Formula & Case & Theory & Remark & Result \\
\hline
t-HfO$_2$:Be (P42/nmc) with 3.12% Be on the cation sublattice and 1.56% charge-compensating V_O on the O sublattice & zero external stress, random alloy modelled by one Hf$_{31}$BeO$_{63}$ SQS & HSE06 & the same calculation in r2SCAN+rVV10 missed its lab check; the tetragonal cell is distorted, and is tetragonal only on average; the cell is held, and may deform if free & mean static relative permittivity at constant strain 34.0; lowest eigenvalue of the clamped static dielectric tensor 19.3; middle principal static relative permittivity at fixed strain 37.4; maximum principal value of the clamped static dielectric tensor (constant strain) 45.2 \\
Lu-substituted m-phase Hf$_{0.5}$Zr$_{0.5}$O$_2$ (P21/c) with a Lu cation fraction of 6.25% and a compensating O-vacancy fraction of 1.56% & epitaxial constraint: polar phase (001), biaxial strain 0%, orientation of lowest energy for this phase, 1 SQS, Hf$_{15}$Zr$_{15}$Lu$_2$O$_{63}$ & PBEsol & not checked against measurements & mean static relative permittivity at constant strain 19.1; clamped static out-of-plane κ for the long axis along the film normal and the 2-fold axis in the film plane 16.1; ε$_∞$ (mean) 5.08; lowest eigenvalue of the clamped static dielectric tensor 15.9; middle principal static relative permittivity at fixed strain 20.5; maximum principal value of the clamped static dielectric tensor (constant strain) 20.9 \\
monoclinic HfO$_2$, space group P21/c, with Ti substituted on 25% of the cation sublattice & zero external stress, random alloy modelled by one Hf$_{24}$Ti$_8$O$_{64}$ SQS & r²SCAN & - & mean static relative permittivity at constant strain 22.3; lowest eigenvalue of the clamped static dielectric tensor 16.7; middle principal static relative permittivity at fixed strain 22.8; maximum principal value of the clamped static dielectric tensor (constant strain) 27.4 \\
perovskite SrHfO3 with 1 Y for Hf and 1 F for O in 8 formula units & lowest arrangement found, stress-free, space group P1, pseudocubic axes a ≤ b ≤ c, single domain at 0 K and fixed strain & LDA & the same calculation in r2SCAN+rVV10 missed its lab check & mean static relative permittivity 26.8; ε$_a$(0) 30.0; static ε$_r$ along b 25.0; static dielectric constant along c 25.5 \\
tetragonal (P42/nmc) HfO$_2$ co-doped with 6.25 at.% Y and 6.25 at.% Ta (cation basis) & zero external stress, random alloy modelled by one Hf$_{28}$Y$_2$Ta$_2$O$_{64}$ SQS & r²SCAN & the same calculation in r2SCAN+rVV10 missed its lab check; the tetragonal cell is distorted, and is tetragonal only on average; functionals disagree widely & mean static relative permittivity at constant strain 54.8; lowest eigenvalue of the clamped static dielectric tensor 20.0; middle principal static relative permittivity at fixed strain 56.0; maximum principal value of the clamped static dielectric tensor (constant strain) 88.4 \\
polar Pca2₁ ZrO$_2$ containing Ba on 3.12% of cation sites together with compensating O-site vacancies on 1.56% of O sites & (111) growth plane, 0% biaxial strain, disorder represented by a single quasi-random Zr$_{31}$BaO$_{63}$ supercell & PBEsol & not checked against measurements & mean static relative permittivity at constant strain 26.6; ε$_{zz}$^S (static, z along the film normal) 26.9; ε$_∞$ (mean) 5.48; static k value along the long a-axis at fixed strain 23.1; constant-strain static dielectric constant, b-axis component 28.3; κ along the polar axis c (static, fixed strain) 28.4 \\
CaTiO$_3$ in the perovskite structure with 1 La and 1 Ga substituting for Ca and Ti, respectively, per 8 f.u. & one special quasirandom structure, stress-free geometry, space group P1, pseudocubic a ≤ b ≤ c, mechanically clamped single domain at 0 K & PBEsol & the same calculation in r2SCAN+rVV10 missed its lab check; the cell is polar, so this may be a frozen ferroelectric's response; r2SCAN+rVV10 overestimates undoped CaTiO3's permittivity & mean static relative permittivity 163; ε$_a$(0) 143; static ε$_r$ along b 180; static dielectric constant along c 166 \\
t-phase ZrO$_2$ (space group P42/nmc) with 6.25 cation% Sn & zero external stress, random alloy modelled by one Zr$_{30}$Sn$_2$O$_{64}$ SQS & HSE06 & the same calculation in r2SCAN+rVV10 missed its lab check & mean static relative permittivity at constant strain 59.0; lowest eigenvalue of the clamped static dielectric tensor 18.4; middle principal static relative permittivity at fixed strain 77.7; maximum principal value of the clamped static dielectric tensor (constant strain) 81.1 \\
m-phase Hf$_{0.5}$Zr$_{0.5}$O$_2$ (P21/c), Si dopant at 6.25% of cation sites, non-charge-compensated O vacancies at 3.12% of O sites & zero external stress, random alloy modelled by one Hf$_{15}$Zr$_{15}$Si$_2$O$_{62}$ SQS & LDA & not checked against measurements & mean static relative permittivity at constant strain 19.3; ε$_∞$ (mean) 5.51; lowest eigenvalue of the clamped static dielectric tensor 16.6; middle principal static relative permittivity at fixed strain 19.8; maximum principal value of the clamped static dielectric tensor (constant strain) 21.6 \\
La-substituted m-phase Hf$_{0.5}$Zr$_{0.5}$O$_2$ (P21/c) with a La cation fraction of 6.25% and a compensating O-vacancy fraction of 1.56% & zero external stress, random alloy modelled by one Hf$_{15}$Zr$_{15}$La$_2$O$_{63}$ SQS & PBEsol & - & mean static relative permittivity at constant strain 20.2; lowest eigenvalue of the clamped static dielectric tensor 16.8; middle principal static relative permittivity at fixed strain 21.1; maximum principal value of the clamped static dielectric tensor (constant strain) 22.6 \\
TiO$_2$ in the rutile structure with Bi on 1 of the Ti sites and H on 1 of the interstitial sites in 8 formula units & lowest-energy ordering found, stress-free lattice, symmetry P1, ideal rutile axes chosen so that a ≤ b, single domain, mechanically clamped response at 0 K & LDA & the same calculation in r2SCAN+rVV10 missed its lab check; the cell is polar, so this may be a frozen ferroelectric's response; undoped rutile TiO2 comes out much too soft & mean static relative permittivity 60.6; ε$_a$(0) 50.1; static ε$_r$ along b 57.0; static dielectric constant along c 74.7 \\
polar orthorhombic Hf$_{0.5}$Zr$_{0.5}$O$_2$ (Pca2₁) with N on 3.12% of anion sites, charge-compensated by vacancies on 1.56% of O sites & (001) growth plane, +2% biaxial strain, disorder represented by a single quasi-random Hf$_{16}$Zr$_{16}$O$_{61}$N$_2$ supercell & PBEsol & not checked against measurements & mean static relative permittivity at constant strain 26.4; ε$_{zz}$^S (static, z along the film normal) 26.8; ε$_∞$ (mean) 5.41; static k value along the long a-axis at fixed strain 23.0; constant-strain static dielectric constant, b-axis component 29.6; κ along the polar axis c (static, fixed strain) 26.8 \\
(111)-stacked superlattice of perovskite-structured SrTiO$_3$ and BaTiO$_3$ & 2 and 2 cation planes in turn, stress-free, space group Cm, pseudocubic axes a ≤ b ≤ c, single domain at 0 K and fixed strain & r2SCAN+rVV10 with PBEsol's Born charges and ε∞ & this method missed its lab check; the cell is polar, so this may be a frozen ferroelectric's response; omits the quantum motion that keeps real SrTiO3 non-polar & mean static relative permittivity 107; out-of-plane static dielectric constant 115; ε$_a$(0) 118; static ε$_r$ along b 113; static dielectric constant along c 88.5 \\
t-phase HfO$_2$ (space group P42/nmc) with 6.25 cation% Ti & epitaxial constraint: polar phase (111), biaxial strain +1%, orientation of lowest energy for this phase, 1 SQS, Hf$_{30}$Ti$_2$O$_{64}$ & PBEsol & the same calculation in r2SCAN+rVV10 missed its lab check; the tetragonal cell is distorted, and is tetragonal only on average & mean static relative permittivity at constant strain 52.2; static relative permittivity perpendicular to the film plane, strain held fixed, 4-fold axis inclined about 55° to the normal 56.9; lowest eigenvalue of the clamped static dielectric tensor 19.8; middle principal static relative permittivity at fixed strain 48.2; maximum principal value of the clamped static dielectric tensor (constant strain) 88.7 \\
SrTiO$_3$ (perovskite) & (001) film clamped to the lattice of CaRuO3, space group I4cm, pseudocubic axes a ≤ b, single domain at 0 K and fixed strain & r2SCAN+rVV10 with PBEsol's Born charges and ε∞ & this method missed its lab check; the cell is polar, so this may be a frozen ferroelectric's response; omits the quantum motion that keeps real SrTiO3 non-polar & mean static relative permittivity 86.0; static dielectric constant perpendicular to the film 55.0; ε$_a$(0) 101; static ε$_r$ along b 101; static dielectric constant along c 55.0 \\
monoclinic (P21/c) ZrO$_2$ with V on 12.5% of cation sites and N on 6.25% of anion sites & zero external stress, random alloy modelled by one Zr$_{28}$V$_4$O$_{60}$N$_4$ SQS & r²SCAN & - & mean static relative permittivity at constant strain 21.8; lowest eigenvalue of the clamped static dielectric tensor 17.7; middle principal static relative permittivity at fixed strain 23.0; maximum principal value of the clamped static dielectric tensor (constant strain) 24.6 \\